Simulation summary

A dilute Pd dopant in cubic Ti4CN3 (space group Pm-3m) was studied in r²SCAN, where its E_sol(Pd_C) equals 3.44 eV, its ΔH_sol(Pd on C site) at saturation equals 4.01 eV and its relaxation volume of Pd on the C site equals 13.5 Å3.